Relaxed structures from a DFT study of interstitial O near the interface of SiO2 on Si0.75Ge0.25(001) strained to Si

They can include metastable forms and reference structures, such as a clean host or a free molecule. Learned potentials proposed many of the starting structures, and made any amorphous part.

A periodic cell (Ge40H12O139Si226), relaxed in HSE06:
417
Lattice="10.8886 10.8886 0 -10.8886 10.8886 0 0.5327 0.1803 30.2467" pbc="T T T"
O -8.069 8.196 0.171
O 2.827 8.194 0.177
O -2.553 2.711 0.276
O -2.557 13.599 0.273
Si 1.67 7.101 0.614
Si -6.948 9.317 0.644
Si 3.951 9.314 0.644
Si -6.484 15.013 0.65
Si 4.418 15.01 0.644
Si 1.661 17.988 0.602
Si -9.601 12.163 0.723
Si 1.292 12.157 0.715
Si -3.424 7.375 0.783
Si -1.731 9.106 0.759
Si -3.633 12.454 0.776
Si 7.258 12.453 0.773
Si -1.441 14.669 0.849
Si -3.426 18.266 0.783
Si -1.733 19.997 0.757
Si -1.438 3.779 0.86
Si 2.824 5.423 1.868
Si 2.828 16.312 1.852
Si -2.562 5.522 1.991
Si -5.3 8.204 1.952
Si 0.102 8.205 1.98
Si 5.592 8.202 1.959
Si -8.063 10.921 1.984
Si 2.833 10.921 1.98
Si -2.564 16.41 1.985
Si 0.1 19.092 1.974
Si -2.586 10.85 2.102
Si 8.302 10.851 2.104
Si -5.206 13.656 2.058
Si 5.686 13.654 2.059
Si 0.064 2.61 2.19
Si 0.065 13.499 2.175
Si 1.513 4.073 3.327
Si -6.68 6.784 3.263
Si 4.21 6.782 3.271
Si -9.415 9.55 3.349
Si -6.675 12.296 3.325
Si 4.216 12.295 3.326
Si 1.516 14.961 3.313
Si -3.889 4.148 3.404
Si -1.183 6.81 3.385
Si -4.027 9.553 3.409
Si 1.479 9.553 3.35
Si 6.863 9.553 3.412
Si -3.891 15.038 3.399
Si -1.185 17.699 3.378
Si -1.266 12.176 3.514
Si 9.62 12.173 3.523
Si -8.014 8.174 4.66
Si -2.587 8.192 4.715
Si 2.876 8.175 4.664
Si -8.007 13.65 4.72
Si 2.88 13.651 4.715
Ge -5.347 16.341 4.747
Ge 0.152 16.303 4.749
Ge 5.538 16.344 4.743
Si -2.585 19.078 4.715
Si -2.574 2.758 4.784
Ge 0.15 5.415 4.762
Ge 0.13 10.83 4.837
Ge -5.374 10.919 4.782
Ge 5.516 10.918 4.784
Si -2.574 13.648 4.775
Ge 0.13 21.713 4.84
Ge -3.944 6.845 6.147
Ge 1.541 6.835 6.135
Si -6.728 9.51 6.13
Si 4.163 9.509 6.134
Ge -3.94 17.732 6.149
Ge 1.538 17.722 6.128
Si -1.22 4.065 6.174
Si -1.272 9.488 6.186
Ge -9.368 12.285 6.154
Ge -3.955 12.304 6.171
Ge 1.518 12.292 6.153
Ge 6.932 12.301 6.177
Si -6.69 14.974 6.155
Si -1.22 14.957 6.161
Si 4.195 14.976 6.151
Si -1.272 20.371 6.189
Si -2.579 5.433 7.516
Si 2.879 5.45 7.543
Si -5.348 8.208 7.523
Si 0.118 8.162 7.527
Si 5.546 8.204 7.525
Si -8.035 10.874 7.529
Si -2.59 10.895 7.541
Si 2.848 10.874 7.524
Si 8.298 10.888 7.544
Si -5.334 13.654 7.547
Si 5.548 13.655 7.544
Si -2.573 16.317 7.514
Si 2.873 16.341 7.539
Si 0.118 19.046 7.527
Si 0.127 2.734 7.557
Si 0.124 13.636 7.551
Si 1.52 4.074 8.887
Si -1.237 6.802 8.87
Si 4.208 6.842 8.904
Si -3.97 9.546 8.882
Si 1.485 9.516 8.879
Si 6.921 9.538 8.89
Si -6.698 12.277 8.86
Si -1.252 12.282 8.901
Si 4.177 12.28 8.855
Si 9.636 12.268 8.908
Si -3.926 14.975 8.891
Si 1.51 14.976 8.89
Si 6.953 14.977 8.887
Si -1.235 17.684 8.872
Si 4.198 17.735 8.9
Si 1.485 20.403 8.877
Si -2.595 8.174 10.205
Ge 5.516 10.919 10.25
Si -2.589 19.048 10.212
Ge 0.12 5.416 10.259
Si 2.849 8.201 10.277
Ge -5.356 10.925 10.265
Ge 0.115 10.886 10.264
Si -7.999 13.632 10.26
Si -2.585 13.644 10.297
Si 2.872 13.635 10.254
Si 8.294 13.639 10.286
Ge -5.301 16.338 10.275
Ge 0.123 16.321 10.282
Ge 5.573 16.341 10.268
Si 2.847 19.097 10.279
Ge 0.112 21.754 10.277
Si -1.29 9.508 11.601
Si 9.601 9.476 11.624
Si -1.234 4.074 11.682
Ge -3.92 6.845 11.673
Ge 1.515 6.791 11.68
Si -6.722 9.58 11.671
Si 4.162 9.579 11.671
Ge -9.35 12.261 11.659
Ge -3.994 12.314 11.71
Ge 1.533 12.269 11.67
Ge 6.868 12.316 11.686
Si -6.656 14.964 11.669
Si -1.227 14.968 11.701
Si 4.201 14.975 11.658
Ge -3.908 17.726 11.693
Ge 1.508 17.716 11.705
Si 8.198 10.807 12.938
Si 0.146 2.714 13.015
Si -5.338 8.245 12.985
Si 0.048 8.158 12.962
Si 5.547 8.241 12.985
Si -2.653 10.825 12.981
Si 0.154 13.617 13.042
Si 0.052 19.055 13.047
Si -2.562 5.444 13.061
Si 2.925 5.413 13.061
Si -8.022 10.919 13.125
Si 2.858 10.914 13.127
Si 5.497 13.689 13.128
Si -2.545 16.334 13.095
Si 2.915 16.326 13.066
Si -5.352 13.691 13.159
Si -1.271 12.183 14.241
Si 9.588 12.156 14.169
Si 1.422 9.449 14.307
Si 1.574 4.013 14.385
Si -1.255 6.86 14.413
Si 4.262 6.888 14.356
Si -4.003 9.523 14.414
Si 6.877 9.529 14.411
Si 1.563 14.946 14.405
Si 6.942 15.034 14.438
Si 4.265 17.784 14.362
Si 1.432 20.395 14.367
Si -6.702 12.315 14.549
Si -3.907 15.035 14.494
Si -1.243 17.712 14.497
Si 4.171 12.325 14.552
Ge 0.244 5.494 15.649
Si 0.009 10.76 15.588
Si 10.855 10.833 15.604
Si 8.34 13.523 15.574
Si 2.817 8.175 15.689
Si -2.508 13.543 15.68
Si 2.814 19.059 15.699
Ge -5.117 5.747 15.832
Ge 5.765 5.752 15.834
Si -2.631 8.209 15.804
Si 8.259 8.23 15.809
Ge 0.209 16.311 15.798
Ge -5.3 10.918 15.884
Ge 5.587 10.933 15.882
Si 3.013 2.939 15.964
Si 3.019 13.868 15.961
O 0.785 1.176 16.304
O 1.06 11.781 16.318
Si -1.142 4.016 16.788
Si -0.813 14.52 16.958
Si 4.192 4.602 17.063
Si 1.803 6.588 17.076
Si -6.909 9.613 17.088
Si 3.971 9.632 17.076
Si -1.484 9.755 17.082
Si 9.404 9.775 17.095
Si -3.589 12.062 17.128
Si 7.305 12.086 17.112
Si 4.211 15.507 17.091
Si 1.812 17.477 17.112
O 2.393 2.539 17.485
H -2.093 4.885 17.487
Ge -3.946 7.156 17.527
Ge 6.929 7.185 17.506
Si 0.799 12.909 17.45
O 2.307 13.52 17.453
O 2.991 5.591 17.603
O -2.522 10.916 17.627
O 8.374 10.948 17.628
O 3.025 16.511 17.64
Si 0.887 1.988 17.684
O -0.2 3.171 17.835
H -7.858 10.548 17.755
H 3.035 10.557 17.769
O -5.872 14.897 18.336
H -1.262 14.902 18.308
O 1.07 7.209 18.384
O -0.918 8.957 18.399
O -4.093 12.928 18.414
O 6.817 12.963 18.392
O 5.043 14.932 18.368
O 1.092 18.131 18.415
O -0.909 19.873 18.413
Si -5.553 8.56 18.631
Si 5.323 8.571 18.61
O 0.295 12.141 18.78
O 0.589 0.991 18.906
Si -4.575 14.314 19.091
Si 6.315 14.307 19.135
O -3.345 15.378 19.146
Si -0.257 7.682 19.161
O -1.298 17.332 19.19
Si -0.258 18.587 19.166
O -3.342 4.461 19.311
O -1.287 6.428 19.26
Si -2.863 6.019 19.439
Si -2.871 16.924 19.388
O -4.953 9.847 19.473
O 5.916 9.851 19.465
O 4.723 7.54 19.745
O -6.162 7.55 19.781
Si 0.128 1.156 20.448
Si 0.013 12.152 20.366
O 0.201 8.181 20.627
O 5.798 13.926 20.596
O -5.052 14.01 20.587
O 9.407 11.975 20.712
O -1.574 12.076 20.73
O 0.169 19.045 20.655
O 0.684 2.576 20.943
O 0.636 13.52 20.921
O -3.134 6.385 21.011
Si -5.255 10.414 20.963
Si 5.661 10.373 20.98
O 0.699 10.813 20.979
O -6.235 11.691 21.001
O -3.113 17.208 20.982
O 4.651 11.621 21.096
O -10.12 10.75 21.179
O -7.627 13.872 21.25
O 3.229 13.787 21.275
Si 4.567 7.64 21.358
Si -6.339 7.689 21.391
Si -6.169 13.243 21.455
Si 4.696 13.186 21.497
Si 0.056 9.461 21.599
O -3.854 10.882 21.588
O 7.081 10.853 21.551
O 1.626 15.843 21.648
O 1.583 4.96 21.664
O 3.044 7.255 21.726
Si 0.069 20.276 21.697
Si 1.791 3.345 21.823
O 4.984 9.145 21.8
O -5.984 9.222 21.79
O -1.529 9.711 21.837
Si -2.298 11.133 21.844
Si 8.631 11.098 21.847
Si 1.768 14.222 21.819
O 3.037 18.153 21.768
O 9.377 9.666 21.935
O 5.52 6.61 22.145
O -5.363 6.713 22.215
Si -3.874 6.14 22.434
Si -3.867 16.978 22.403
Si 2.326 6.077 22.567
Si 2.359 16.936 22.585
O -3.923 4.574 22.866
O -3.88 15.423 22.87
O 0.782 9.178 23.003
O -5.662 13.413 22.982
O 5.211 13.418 23.013
O 0.794 19.938 23.084
O 1.555 2.818 23.326
O -2.144 11.824 23.286
O 8.748 11.85 23.263
O 1.488 13.717 23.322
O 3.466 5.259 23.368
O 3.518 16.116 23.357
O -3.189 6.97 23.642
O -3.227 17.841 23.616
O 1.336 6.714 23.662
O 1.372 17.496 23.727
Si -4.674 14.377 23.827
Si 6.21 14.395 23.832
H 1.99 3.247 24.067
H 1.946 14.12 24.064
Si 0.663 8.084 24.18
Si 0.654 18.841 24.249
O -0.869 7.769 24.492
O -0.882 18.508 24.492
Si -2.787 12.086 24.734
Si 8.11 12.104 24.716
O -3.677 13.434 24.673
O 7.233 13.459 24.655
Si 3.934 5.12 24.894
O -5.547 15.232 24.888
O 5.354 15.231 24.922
Si 3.94 15.996 24.901
Si -2.343 18.077 24.95
Si -2.294 7.232 24.962
O -3.688 10.799 25.17
O 7.206 10.817 25.153
O 1.365 8.642 25.504
O 2.757 4.225 25.567
O 4.086 6.572 25.565
O 2.755 15.099 25.558
O 4.069 17.453 25.57
O 1.293 19.394 25.605
O -1.555 12.333 25.747
O 9.342 12.343 25.733
O -2.133 5.829 25.767
O -2.243 16.686 25.784
O -2.916 8.375 25.935
O 7.968 8.383 25.889
O -5.433 8.821 25.965
O 5.455 8.838 25.96
H -8.126 10.531 26.004
H 2.837 10.611 26.097
Si -3.997 9.559 26.173
Si 6.896 9.572 26.152
O 0.771 2.7 26.399
O 0.761 13.59 26.406
Si -6.331 7.656 26.662
Si 4.562 7.668 26.656
Si 2.152 9.444 26.663
Si 2.121 20.282 26.672
Si -0.721 2.24 26.867
Si 2.042 3.579 26.861
Si -0.729 13.124 26.877
Si 2.038 14.468 26.859
O -1.518 3.613 27.219
Si -1.902 5.192 27.236
O -1.537 14.491 27.228
Si -1.934 16.066 27.246
O -7.626 8.399 27.289
O 3.256 8.401 27.273
O -7.762 13.521 27.585
O 3.122 13.525 27.589
O -3.974 10.195 27.668
O 6.928 10.203 27.651
O 5.308 15.041 27.672
O -5.59 15.056 27.671
O 1.631 4.784 27.841
O -5.479 6.83 27.774
O 5.42 6.845 27.768
O 1.102 9.955 27.786
O 1.628 15.681 27.829
O 1.113 20.85 27.805
O -0.695 6.03 27.946
O -0.707 16.913 27.913
O 5.362 12.342 28.002
O -5.517 12.354 28.001
O -3.273 5.365 28.064
O -0.533 12.069 28.096
O 10.355 12.069 28.085
O -3.278 16.24 28.118
Si -6.317 13.729 28.268
Si 4.57 13.722 28.269
Si 6.036 16.336 28.342
Si -4.864 16.347 28.353
Si -4.735 11.137 28.74
Si 6.162 11.131 28.733
Si 0.588 5.538 28.809
Si 0.142 10.767 28.802
Si 11.027 10.774 28.805
Si 0.575 16.433 28.79
O -0.959 9.747 29.425
O 9.924 9.754 29.424
O 1.396 6.736 29.531
O 1.378 17.631 29.518
H -3.169 7.312 29.597
O -5.782 10.214 29.56
O 5.126 10.197 29.557
H -3.178 18.21 29.597
O -3.664 11.836 29.717
O 7.228 11.839 29.71
O -6.484 14.038 29.85
O 0.031 4.476 29.879
O 4.408 14.034 29.85
O 0.014 15.372 29.859
O 5.785 16.257 29.946
H 2.372 2.393 29.993
H 2.374 13.276 29.984
O -5.139 16.277 29.954
O 0.964 11.24 30.104
O -9.941 11.255 30.112

A periodic cell (Ge40H12O139Si226, charge -1, net moment 1 μB), relaxed in HSE06:
417
Lattice="10.8886 10.8886 0 -10.8886 10.8886 0 0.5327 0.1803 30.2467" pbc="T T T"
O -8.064 8.198 0.169
O 2.826 8.195 0.178
O -2.555 2.711 0.278
O -2.557 13.6 0.279
Si 1.669 7.101 0.619
Si -6.945 9.321 0.642
Si 3.947 9.316 0.649
Si 4.415 15.014 0.637
Si 1.668 17.992 0.608
Si -9.598 12.167 0.713
Si 1.287 12.164 0.724
Si -6.464 15.013 0.652
Si -3.422 7.374 0.786
Si -1.732 9.106 0.762
Si -3.631 12.451 0.779
Si 7.256 12.457 0.782
Si -3.42 18.268 0.784
Si -1.728 20.003 0.757
Si -1.441 3.779 0.862
Si -1.443 14.67 0.86
Si 2.833 5.421 1.863
Si 2.832 16.313 1.856
Si -2.562 5.52 1.995
Si -5.297 8.205 1.952
Si 0.103 8.204 1.984
Si 5.593 8.202 1.958
Si -8.064 10.922 1.98
Si 2.827 10.92 1.984
Si -2.563 16.412 1.992
Si 0.103 19.094 1.975
Si -2.584 10.849 2.107
Si 8.303 10.851 2.107
Si -5.202 13.651 2.065
Si 5.682 13.658 2.058
Si 0.063 2.605 2.185
Si 0.067 13.505 2.186
Si 1.519 4.066 3.32
Si -6.675 6.783 3.264
Si 4.215 6.78 3.27
Si -9.411 9.55 3.349
Si -6.675 12.29 3.326
Si 4.217 12.293 3.325
Si 1.522 14.964 3.32
Si -3.89 4.146 3.406
Si -1.181 6.806 3.387
Si -4.024 9.549 3.411
Si 1.479 9.55 3.357
Si 6.866 9.55 3.413
Si -3.888 15.035 3.405
Si -1.179 17.699 3.382
Si -1.261 12.173 3.518
Si 9.623 12.171 3.525
Si -8.011 8.172 4.659
Si -2.584 8.186 4.718
Si 2.879 8.17 4.666
Si -8.005 13.644 4.72
Si 2.885 13.648 4.715
Ge -5.346 16.338 4.75
Ge 5.541 16.341 4.747
Si -2.581 19.075 4.717
Si -2.573 2.754 4.785
Ge 0.155 5.407 4.759
Ge 0.134 10.827 4.844
Ge -5.373 10.912 4.784
Ge 5.519 10.916 4.785
Si -2.571 13.642 4.779
Ge 0.158 16.304 4.756
Ge 0.133 21.71 4.842
Ge 1.545 6.825 6.135
Si -6.725 9.501 6.133
Si 4.168 9.504 6.135
Ge -3.935 17.726 6.15
Ge 1.547 17.722 6.133
Si -1.215 4.057 6.174
Ge -3.938 6.838 6.151
Si -1.268 9.479 6.188
Ge -9.363 12.279 6.157
Ge -3.952 12.295 6.173
Ge 1.527 12.289 6.156
Ge 6.938 12.294 6.181
Si -6.687 14.966 6.155
Si -1.215 14.95 6.162
Si 4.2 14.969 6.152
Si -1.267 20.366 6.19
Si -2.574 5.423 7.518
Si 2.882 5.439 7.544
Si -5.344 8.197 7.526
Si 0.121 8.152 7.527
Si 5.551 8.198 7.527
Si -8.032 10.863 7.53
Si -2.587 10.883 7.542
Si 2.856 10.869 7.526
Si 8.306 10.88 7.548
Si -5.332 13.644 7.547
Si 5.553 13.649 7.546
Si -2.568 16.31 7.513
Si 2.883 16.335 7.54
Si 0.123 19.041 7.531
Si 0.13 2.725 7.559
Si 0.131 13.631 7.553
Si 1.524 4.061 8.89
Si -1.231 6.789 8.872
Si 4.214 6.831 8.902
Si -3.966 9.532 8.885
Si 1.491 9.507 8.875
Si 6.93 9.529 8.893
Si -6.694 12.263 8.86
Si -1.241 12.266 8.897
Si 4.187 12.271 8.859
Si 9.644 12.257 8.916
Si -3.921 14.964 8.886
Si 1.512 14.979 8.888
Si 6.959 14.966 8.893
Si -1.23 17.676 8.872
Si 4.213 17.718 8.908
Si 1.489 20.395 8.884
Si -2.593 8.156 10.208
Si 2.873 13.635 10.242
Si -2.585 19.034 10.216
Ge 0.123 5.402 10.262
Si 2.853 8.191 10.271
Ge -5.349 10.912 10.266
Ge 0.117 10.865 10.268
Ge 5.534 10.914 10.256
Si -7.999 13.609 10.261
Si -2.57 13.633 10.284
Si 8.298 13.628 10.291
Ge -5.296 16.324 10.271
Ge 0.132 16.324 10.289
Ge 5.591 16.329 10.287
Si 2.857 19.08 10.276
Ge 0.119 21.744 10.29
Si -1.284 9.476 11.608
Si 9.601 9.464 11.631
Si -1.226 4.055 11.686
Ge -3.889 6.823 11.704
Ge 1.525 6.779 11.673
Si -6.711 9.554 11.666
Si 4.174 9.564 11.66
Ge -9.344 12.249 11.679
Ge -3.967 12.298 11.695
Ge 1.535 12.267 11.652
Ge 6.885 12.303 11.705
Si -6.647 14.938 11.657
Si -1.222 14.961 11.692
Si 4.2 14.961 11.657
Ge -3.907 17.708 11.694
Ge 1.508 17.727 11.719
Si 0.14 2.703 13.03
Si 2.924 5.383 13.037
Si 0.047 8.119 12.972
Si -5.323 8.231 12.992
Si 5.543 8.221 12.987
Si -2.641 10.805 12.979
Si 8.215 10.793 12.963
Si 0.153 13.606 13.031
Si -2.524 5.419 13.1
Si -8.007 10.882 13.121
Si 2.87 10.914 13.093
Si -5.318 13.672 13.137
Si 5.494 13.676 13.13
Si -2.539 16.316 13.096
Si 2.916 16.32 13.06
Si 0.063 19.076 13.072
Si 9.596 12.144 14.207
Si -1.259 12.165 14.238
Si 4.256 6.841 14.338
Si 1.44 9.441 14.253
Si 1.574 4.009 14.373
Si -3.977 9.5 14.425
Si 6.862 9.514 14.416
Si 1.557 14.94 14.391
Si 6.931 15.02 14.443
Si 4.256 17.784 14.36
Si 1.409 20.441 14.415
Si -1.188 6.798 14.486
Si -6.637 12.261 14.496
Si 4.167 12.298 14.548
Si -3.893 15.014 14.502
Si -1.246 17.713 14.488
Si 2.764 8.101 15.598
Si 0.038 10.733 15.557
Si 8.283 13.484 15.569
Si 10.926 10.958 15.722
Si -2.498 13.505 15.697
Si 2.81 19.072 15.693
Si 3.066 2.885 15.841
Ge 0.278 5.414 15.762
Ge -5.133 5.739 15.824
Ge 5.781 5.752 15.826
Si -2.604 8.166 15.798
Si 8.279 8.247 15.805
Ge 0.205 16.31 15.781
Ge -5.258 10.896 15.91
Ge 5.521 10.864 15.902
Si 3.01 13.854 15.936
O 1.066 11.758 16.314
O 0.874 1.237 16.421
Si -0.971 3.664 16.777
Si -0.8 14.511 16.943
Si 4.251 4.5 16.996
Si 3.875 9.505 17.06
Si -6.917 9.624 17.091
Si -1.393 9.663 17.057
Si 9.418 9.812 17.091
Si 7.25 12.046 17.103
Si 4.183 15.5 17.069
Si 1.802 17.485 17.094
Si -3.501 11.982 17.181
O 2.515 2.537 17.356
Si 0.803 12.895 17.435
O 2.312 13.504 17.436
Ge -3.966 7.159 17.501
Ge 6.936 7.191 17.493
Si 0.856 2.489 17.647
O -2.427 10.819 17.642
O 8.318 10.917 17.633
O 3.003 16.506 17.623
O 3.111 5.486 17.652
H -7.86 10.578 17.736
H 2.945 10.435 17.754
H -1.649 4.317 17.903
Si 1.487 5.447 17.856
O -5.741 14.694 18.165
O -0.703 8.822 18.292
H -1.237 14.891 18.298
O 6.756 12.934 18.38
O 4.975 14.895 18.353
O 1.077 18.133 18.397
O -0.931 19.871 18.405
O 1.03 4.067 18.54
O -3.928 12.825 18.515
O 1.095 6.817 18.648
Si 5.29 8.535 18.601
Si -5.552 8.571 18.622
O 0.294 12.142 18.774
O 0.358 1.504 18.865
Si -4.505 14.235 19.069
Si 6.262 14.286 19.105
O -3.318 15.348 19.143
Si -0.28 18.581 19.14
O -3.418 4.468 19.244
Si -0.225 7.555 19.199
O -1.304 17.314 19.167
O -1.378 6.42 19.279
Si -2.945 6.016 19.419
O 5.828 9.86 19.434
Si -2.878 16.906 19.363
O -4.943 9.855 19.469
O -6.129 7.549 19.781
O 4.755 7.504 19.769
Si -0.002 1.321 20.4
Si 0.002 12.152 20.356
O -5.088 14.029 20.548
O 0.167 8.159 20.648
O 5.769 13.932 20.585
O 0.126 19.039 20.636
O -1.584 12.079 20.726
O 9.282 12.093 20.71
Si 5.584 10.398 20.944
O -10.248 10.792 20.902
O 0.617 13.521 20.917
O -3.231 6.367 20.993
Si -5.265 10.431 20.951
O 0.677 10.804 20.965
O -6.245 11.707 20.985
O -3.132 17.207 20.955
O 4.567 11.644 21.058
O 0.57 2.573 21.213
O 3.215 2.978 21.229
O 3.2 13.848 21.276
Si 4.567 7.648 21.372
Si -6.351 7.705 21.381
Si -6.203 13.264 21.423
O 6.993 10.897 21.524
Si 4.652 13.204 21.476
Si 0.031 9.455 21.59
O -3.871 10.902 21.597
O 1.561 15.877 21.637
Si 0 20.357 21.563
O 3.047 7.242 21.733
O 3.013 18.175 21.711
O 1.566 4.956 21.76
O -6.002 9.241 21.776
O 4.922 9.177 21.785
O -1.555 9.709 21.823
O 9.308 9.725 21.827
Si -2.311 11.137 21.837
Si 8.547 11.153 21.806
Si 1.73 14.258 21.812
Si 1.783 3.338 21.91
O 5.545 6.675 22.202
O -5.409 6.739 22.261
Si -3.923 6.141 22.435
Si -3.847 17.004 22.396
Si 2.297 16.994 22.545
Si 2.336 6.087 22.608
O -3.974 4.577 22.87
O -3.883 15.449 22.865
O 0.757 9.194 23.001
O 5.173 13.409 22.997
O -5.686 13.455 22.95
O 0.738 20.094 22.971
O -2.135 11.814 23.287
O 8.677 11.839 23.258
O 1.45 13.757 23.318
O 1.707 2.819 23.435
O 3.497 5.287 23.398
O 3.429 16.168 23.355
O -3.197 6.963 23.629
O 1.306 17.63 23.641
O -3.14 17.854 23.583
O 1.374 6.754 23.713
Si -4.683 14.393 23.804
Si 6.158 14.391 23.824
H 2.165 3.285 24.137
H 1.899 14.174 24.058
Si 0.654 8.112 24.189
Si 0.652 19.012 24.157
O -0.877 7.767 24.484
O -0.867 18.7 24.53
O -3.69 13.432 24.635
Si -2.798 12.091 24.721
Si 8.073 12.119 24.714
O 7.181 13.467 24.662
Si 3.96 5.136 24.92
Si -2.305 7.234 24.946
O -5.529 15.236 24.899
O 5.283 15.231 24.897
Si 3.885 16.022 24.883
Si -2.3 18.135 24.935
O -3.7 10.806 25.165
O 7.18 10.834 25.183
O 1.324 8.703 25.515
O 1.396 19.581 25.455
O 2.783 4.244 25.599
O 4.108 6.584 25.595
O 2.703 15.129 25.551
O 4.044 17.468 25.566
O 9.324 12.378 25.707
O -2.14 5.837 25.762
O -1.579 12.35 25.751
O -2.144 16.737 25.754
O -2.931 8.378 25.918
O 7.924 8.38 25.892
O -5.447 8.831 25.966
O 5.423 8.871 26.004
H -8.036 10.645 26.126
H 2.846 10.629 26.122
Si -4.007 9.564 26.165
Si 6.877 9.584 26.172
O 0.766 2.717 26.411
O 0.751 13.584 26.415
Si -8.739 9.469 26.65
Si -6.354 7.668 26.656
Si 4.543 7.687 26.69
Si 2.135 9.472 26.676
Si -0.734 2.255 26.853
Si 2.042 3.589 26.873
Si -0.748 13.139 26.878
Si 2.023 14.471 26.857
O -1.531 3.626 27.22
Si -1.909 5.205 27.232
O -1.538 14.521 27.215
Si -1.916 16.102 27.224
O -7.653 8.413 27.272
O 3.217 8.404 27.284
O -7.766 13.527 27.6
O 3.128 13.535 27.565
O -3.976 10.201 27.662
O 6.935 10.204 27.675
O 5.315 15.045 27.662
O -5.597 15.072 27.673
O -5.505 6.837 27.769
O 5.389 6.869 27.816
O 1.095 9.995 27.802
O 1.619 15.672 27.845
O 1.075 20.85 27.759
O 1.63 4.795 27.851
O -0.7 6.039 27.945
O -0.703 16.931 27.938
O 5.361 12.346 28.002
O -5.51 12.366 27.997
O -3.288 16.285 28.049
O -3.281 5.391 28.057
O -0.566 12.086 28.104
O 10.329 12.072 28.063
Si -6.314 13.738 28.269
Si 4.571 13.729 28.258
Si 6.027 16.348 28.334
Si -4.864 16.363 28.351
Si -4.734 11.143 28.736
Si 6.157 11.138 28.743
Si 0.58 5.546 28.813
Si 0.119 10.79 28.812
Si 11.019 10.783 28.78
Si 0.576 16.434 28.806
O -0.971 9.754 29.428
O 9.928 9.766 29.426
O 1.385 6.744 29.538
O 1.388 17.629 29.526
H -3.164 7.311 29.599
O -5.783 10.221 29.556
O 5.114 10.207 29.561
H -3.165 18.206 29.598
O -3.663 11.837 29.717
O 7.219 11.846 29.721
O 4.401 14.045 29.838
O 0.021 4.48 29.877
O -6.468 14.041 29.852
O 0.014 15.374 29.873
O 5.778 16.264 29.939
H 2.387 2.42 30.012
H 2.378 13.27 29.985
O -5.095 16.262 29.957
O -9.918 11.274 30.064
O 0.929 11.265 30.121
